Rb2AgAs (Cmcm), (110) surface / r²SCAN+rVV10 / surface energy σ 0.43 J m-2
Nb2O9Sb2Sr(310) slab (I4/mmm) / DFT (r2SCAN) (remark: perhaps lowered by a distortion) / surface energy σ 0.54 J m-2